Simulation summary

## c-Si, copper–zinc complex (Cu<sub>i</sub>–Zn<sub>Si</sub>), charge 0, spin 1/2, about Cs symmetry, nucleus: Si with 4 Si at 2.35 to 2.36 Å, 3.86 Å from the atom with the most spin, mean of 2 alike
PBEsol on HSE06 geometries results
remark: the isotropic part lacks core polarization
isotropic ²⁹Si hyperfine coupling a: -9.23 MHz
axial ²⁹Si hyperfine coupling b (A∥ = a + 2b): -3.17 MHz

## β-Si<sub>3</sub>N<sub>4</sub>, substitutional zinc on the silicon site, charge 0, spin 1, about Cs symmetry, nucleus: Si with 4 N at 1.72 to 1.75 Å, 1.75 Å from the atom with the most spin, mean of 2 alike
DD-PBE0 on HSE06 geometries results
remark: the isotropic part lacks core polarization
isotropic ²⁹Si hyperfine coupling a: 14.5 MHz
axial ²⁹Si hyperfine coupling b (A∥ = a + 2b): 0.11 MHz

## 4H-SiC in P63mc, B on C's site next to interstitial C, 4H polytype, charge 0, spin 1/2, on the quasi-cubic site of C, about Cs symmetry, nucleus: Si with 3 C at 1.86 to 1.87 Å and 1 B at 1.87 Å, 2.88 Å from the atom with the most spin
PBEsol on HSE06 geometries results
remark: this charge is never the stable one; the isotropic part lacks core polarization
isotropic ²⁹Si hyperfine coupling a: -124 MHz
axial ²⁹Si hyperfine coupling b (A∥ = a + 2b): -12.1 MHz

## α-quartz SiO<sub>2</sub> in P3<sub>2</sub>21, substitutional arsenic on the silicon site, charge 0, spin 1/2, about C2 symmetry, nucleus: Si with 4 O at 1.61 to 1.62 Å, 4.73 Å from the atom with the most spin, mean of 2 alike
r2SCAN on HSE06 geometries results
remark: this charge is never the stable one; the isotropic part lacks core polarization
isotropic ²⁹Si hyperfine coupling a: 0.50 MHz
axial ²⁹Si hyperfine coupling b (A∥ = a + 2b): -0.13 MHz

## Si2N2O in Cmc21, Zn on Si's site, charge 0, spin 1, about C1 symmetry, nucleus: Si with 1 O at 1.61 Å and 3 N at 1.71 to 1.73 Å, 1.73 Å from the atom with the most spin
DD-PBE0 on HSE06 geometries results
remark: the isotropic part lacks core polarization
isotropic ²⁹Si hyperfine coupling a: 16.1 MHz
axial ²⁹Si hyperfine coupling b (A∥ = a + 2b): 0.19 MHz

## zinc-blende Si<sub>0.5</sub>Ge<sub>0.5</sub>, silicon–germanium divacancy (V<sub>Si</sub>–V<sub>Ge</sub>), an ordered alloy, charge +1, spin 1/2, about Cs symmetry, nucleus: Si with 3 Ge at 2.39 to 2.40 Å, with the most spin
DD-PBE0 on HSE06 geometries results
remark: the isotropic part lacks core polarization
isotropic ²⁹Si hyperfine coupling a: -224 MHz
axial ²⁹Si hyperfine coupling b (A∥ = a + 2b): -38.9 MHz